Compound	Symmetry	Theory	Remark	Energy of mixing from TiVO4 and HfVO4 in the Pmc21 structure [meV/atom]
HfO8TiV2	Pm	rSCAN	doubtful: it includes the strain energy of another functional's geometry	-0.746